{"formula": "RbAg2TaTe4", "sg": "Ama2", "xc": "r2SCAN+rVV10", "mean Bader effective charge Q_B of Rb [e]": 0.84, "mean Bader effective charge Q_B of Ag [e]": 0.03, "mean Bader effective charge Q_B of Ta [e]": 1.41, "mean Bader effective charge Q_B of Te [e]": -0.58}
{"formula": "Al2PuCmO6", "sg": "Cm", "xc": "r2SCAN+U", "mean Bader effective charge Q_B of Al [e]": 2.60, "mean Bader effective charge Q_B of Pu [e]": 2.12, "average Bader charge of Cm [e]": 2.11, "mean Bader effective charge Q_B of O [e]": -1.57}
{"formula": "Ag5Zn6Al", "sg": "C2/m", "xc": "r²SCAN", "mean Bader effective charge Q_B of Ag [e]": -0.30, "mean Bader effective charge Q_B of Zn [e]": 0.09, "mean Bader effective charge Q_B of Al [e]": 0.95}
{"formula": "Rh₆Ir₂Pt", "sg": "C2/m", "xc": "r²SCAN", "mean Bader effective charge Q_B of Rh [e]": 0.08, "mean Bader effective charge Q_B of Ir [e]": -0.09, "mean Bader effective charge Q_B of Pt [e]": -0.33}
{"formula": "C₁₀H₉BrO₃", "sg": "P2₁", "xc": "r2SCAN+rVV10", "mean Bader effective charge Q_B of C [e]": 0.29, "mean Bader effective charge Q_B of H [e]": 0.08, "mean Bader effective charge Q_B of O [e]": -1.16, "mean Bader effective charge Q_B of Br [e]": -0.06}
{"formula": "RaMgCr₂O₈", "sg": "P3̄m1", "xc": "r²SCAN", "mean Bader effective charge Q_B of Ra [e]": 1.74, "mean Bader effective charge Q_B of Mg [e]": 1.78, "mean Bader effective charge Q_B of Cr [e]": 2.21, "mean Bader effective charge Q_B of O [e]": -0.99}
{"formula": "YAuIn₂", "sg": "P4/mmm", "xc": "r²SCAN", "mean Bader effective charge Q_B of Y [e]": 1.60, "mean Bader effective charge Q_B of Au [e]": -1.21, "mean Bader effective charge Q_B of In [e]": -0.19}
{"formula": "Y₂NiSb", "sg": "Pnma", "xc": "r²SCAN", "mean Bader effective charge Q_B of Y [e]": 1.53, "mean Bader effective charge Q_B of Ni [e]": -1.23, "mean Bader effective charge Q_B of Sb [e]": -1.83}
{"formula": "Ba₂Au₂AsP", "sg": "P6̄m2", "xc": "r2SCAN+rVV10", "mean Bader effective charge Q_B of Ba [e]": 1.37, "mean Bader effective charge Q_B of Au [e]": -0.59, "mean Bader effective charge Q_B of As [e]": -0.71, "mean Bader effective charge Q_B of P [e]": -0.85}
{"formula": "TiNb3V", "sg": "P21/m", "xc": "r²SCAN", "mean Bader effective charge Q_B of Ti [e]": 0.84, "mean Bader effective charge Q_B of Nb [e]": -0.28, "mean Bader effective charge Q_B of V [e]": 0.00}
{"formula": "Hf5ZrN4", "sg": "C2/m", "xc": "r²SCAN", "mean Bader effective charge Q_B of Hf [e]": 1.22, "mean Bader effective charge Q_B of Zr [e]": 1.94, "mean Bader effective charge Q_B of N [e]": -2.00}
{"formula": "Ag4PuF10", "sg": "I4/m", "xc": "r2SCAN+U", "mean Bader effective charge Q_B of Ag [e]": 1.08, "mean Bader effective charge Q_B of Pu [e]": 2.79, "mean Bader effective charge Q_B of F [e]": -0.71}
{"formula": "C₆H₁₄O₂S₂", "sg": "P1̄", "xc": "r2SCAN+rVV10", "mean Bader effective charge Q_B of C [e]": -0.12, "mean Bader effective charge Q_B of H [e]": 0.06, "mean Bader effective charge Q_B of O [e]": -1.35, "mean Bader effective charge Q_B of S [e]": 1.25}
{"formula": "K2PaTeO6", "sg": "P4mm", "xc": "r²SCAN", "mean Bader effective charge Q_B of K [e]": 0.85, "mean Bader effective charge Q_B of Pa [e]": 2.95, "mean Bader effective charge Q_B of Te [e]": 2.81, "mean Bader effective charge Q_B of O [e]": -1.25}
{"formula": "SrNi₄Al₈", "sg": "I4/mmm", "xc": "r²SCAN", "mean Bader effective charge Q_B of Sr [e]": 1.17, "mean Bader effective charge Q_B of Ni [e]": -1.88, "mean Bader effective charge Q_B of Al [e]": 0.79}
{"formula": "Mg₆PtGa₂", "sg": "P6̄2m", "xc": "r²SCAN", "mean Bader effective charge Q_B of Mg [e]": 1.48, "mean Bader effective charge Q_B of Pt [e]": -3.83, "mean Bader effective charge Q_B of Ga [e]": -2.53}
{"formula": "Na2CeCoF8", "sg": "P2/m", "xc": "r2SCAN+U", "mean Bader effective charge Q_B of Na [e]": 0.91, "mean Bader effective charge Q_B of Ce [e]": 2.67, "mean Bader effective charge Q_B of Co [e]": 1.57, "mean Bader effective charge Q_B of F [e]": -0.76}
{"formula": "Rb₄LiPu₃O₁₂", "sg": "I4/m", "xc": "r2SCAN+U", "mean Bader effective charge Q_B of Rb [e]": 0.86, "mean Bader effective charge Q_B of Li [e]": 0.94, "mean Bader effective charge Q_B of Pu [e]": 2.71, "mean Bader effective charge Q_B of O [e]": -1.04}
{"formula": "Ba₇Ge(BO₃)₆", "sg": "R3̄", "xc": "r²SCAN", "mean Bader effective charge Q_B of Ba [e]": 1.63, "mean Bader effective charge Q_B of Ge [e]": 2.58, "mean Bader effective charge Q_B of B [e]": 2.39, "mean Bader effective charge Q_B of O [e]": -1.57}
{"formula": "Y₆SiAs₂S₃", "sg": "C2/m", "xc": "r²SCAN", "mean Bader effective charge Q_B of Y [e]": 1.78, "mean Bader effective charge Q_B of Si [e]": -2.13, "mean Bader effective charge Q_B of As [e]": -1.91, "mean Bader effective charge Q_B of S [e]": -1.58}
{"formula": "Bi4O5I2", "sg": "P21", "xc": "r²SCAN", "mean Bader effective charge Q_B of Bi [e]": 1.87, "mean Bader effective charge Q_B of O [e]": -1.24, "mean Bader effective charge Q_B of I [e]": -0.64}
{"formula": "BaLa₅Te₈", "sg": "I4̄", "xc": "r2SCAN+rVV10", "mean Bader effective charge Q_B of Ba [e]": 1.32, "mean Bader effective charge Q_B of La [e]": 1.67, "mean Bader effective charge Q_B of Te [e]": -1.21}
{"formula": "Pd₃Au₄Al₄", "sg": "Immm", "xc": "r²SCAN", "mean Bader effective charge Q_B of Pd [e]": -1.09, "mean Bader effective charge Q_B of Au [e]": -1.02, "mean Bader effective charge Q_B of Al [e]": 1.84}
{"formula": "C20H20N4O18Tb2", "sg": "P-1", "xc": "r2SCAN+rVV10", "mean Bader effective charge Q_B of N [e]": -1.34, "mean Bader effective charge Q_B of H [e]": 0.47, "mean Bader effective charge Q_B of Tb [e]": 2.34, "mean Bader effective charge Q_B of C [e]": 0.72, "mean Bader effective charge Q_B of O [e]": -1.28}
{"formula": "Sc8As3PSe3", "sg": "R-3m", "xc": "r²SCAN", "mean Bader effective charge Q_B of Sc [e]": 1.54, "mean Bader effective charge Q_B of As [e]": -1.91, "mean Bader effective charge Q_B of P [e]": -1.94, "mean Bader effective charge Q_B of Se [e]": -1.54}
{"formula": "Co₂Ni₉Pd", "sg": "P4/mmm", "xc": "r²SCAN", "mean Bader effective charge Q_B of Co [e]": 0.23, "mean Bader effective charge Q_B of Ni [e]": -0.01, "mean Bader effective charge Q_B of Pd [e]": -0.39}
{"formula": "MgInPuCl₆", "sg": "P3̄1c", "xc": "r2SCAN+U", "mean Bader effective charge Q_B of Mg [e]": 1.74, "mean Bader effective charge Q_B of In [e]": 0.85, "mean Bader effective charge Q_B of Pu [e]": 2.07, "mean Bader effective charge Q_B of Cl [e]": -0.78}
{"formula": "HoCd₂", "sg": "P6/mmm", "xc": "r²SCAN", "mean Bader effective charge Q_B of Ho [e]": 1.42, "mean Bader effective charge Q_B of Cd [e]": -0.71}
{"formula": "Cr₂Pt₉Sb", "sg": "P4/mmm", "xc": "r²SCAN", "mean Bader effective charge Q_B of Cr [e]": 1.19, "mean Bader effective charge Q_B of Pt [e]": -0.38, "mean Bader effective charge Q_B of Sb [e]": 1.04}
{"formula": "Cs2Tl2Se3", "sg": "C2/m", "xc": "r2SCAN+rVV10", "mean Bader effective charge Q_B of Cs [e]": 0.79, "mean Bader effective charge Q_B of Tl [e]": 0.53, "mean Bader effective charge Q_B of Se [e]": -0.88}
{"formula": "Mn4O7", "sg": "P-1", "xc": "r2SCAN+U", "mean Bader effective charge Q_B of Mn [e]": 1.94, "mean Bader effective charge Q_B of O [e]": -1.11}
{"formula": "BaMgGeS₄", "sg": "Fdd2", "xc": "r2SCAN+rVV10", "mean Bader effective charge Q_B of Ba [e]": 1.54, "mean Bader effective charge Q_B of Mg [e]": 1.68, "mean Bader effective charge Q_B of Ge [e]": 1.44, "mean Bader effective charge Q_B of S [e]": -1.16}